First-principles data

At the r²SCAN+rVV10 level, the reaction AlCl3(g) → AlCl2* + Cl* (dissociative adsorption) at the two atoms of one dimer (bare Si and bare Si) on Si(001) 2x1 (rest of the surface covered with H) (simulation cell of area 2.36 nm²) (remark: the saddle may be that of another motion) shows a Al-Si distance at the transition state (a bond that the reaction forms) of 2.41 Å, a Cl-Si distance at the transition state (a bond that the reaction forms) of 2.10 Å and a Al-Cl distance at the transition state (a bond that the reaction breaks) of 3.62 Å.